First-principles data

At the MACE-MPA-0 (machine-learned potential) level, rhombohedral ZnHfO3 [R32, no. 155] shows a formation energy per atom of -2.76 eV per atom.
At the LDA level, a neutral vacancy on the indium sublattice (site 1 of 4) in monoclinic AlGa3In4N8 [Cm, no. 8] (32-atom supercell, elemental reference states) (remark: doubtful: it includes the strain energy of another functional's geometry) shows a formation enthalpy of 6.64 eV.
According to PBE0, tetragonal AgNaSe [P4/nmm, no. 129] has a calculated largest gap near EF of 1.946 eV and a calculated energy gap between occupied and unoccupied states of 1.946 eV.
At the PBE+D3(BJ) level, the (11-20) surface of CdZnSeTe [P3m1] (6.5 Å film) shows a calculated direct band gap of 1.778 eV.